First-principles data

We ran DFT-HSE06 on a Si atom (bonded to 3 O at 1.66 to 1.84 Å and 1 Hf at 2.80 Å; 1.3 Å from the defect's centre; 0.7 Å into the amorphous SiO2 from the SiO2/HfO2 interface nearest the channel's upper face) at an O vacancy (charge 0; 0.1 Å into the amorphous HfO2 from the SiO2/HfO2 interface nearest the channel's upper face) in a stack of HfO₂ on SiO₂/Si(001) (remark: one small model of the interface; includes a wider rearrangement of the stack; atoms move off their sites) and found that its intrinsic-atomic-orbital (IAO) charge of Si (ground state) is 1.07 e. We ran DFT-HSE06 on a Si atom (bonded to 3 C at 1.94 to 1.96 Å and 1 Si at 2.59 Å; 1.6 Å from the defect's centre; 0.5 Å into the 4H-SiC from the interface at the Si face (0001) of 4H-SiC) at an O vacancy with added F (charge -1; 0.8 Å into the amorphous SiO2 from the interface at the Si face (0001) of 4H-SiC) in a stack of SiO2 on the polar faces of 4H-SiC (remark: one small model of the interface; the passivant doesn't stay bonded at the defect) and found that its intrinsic-atomic-orbital (IAO) charge of Si (ground state) is 0.79 e.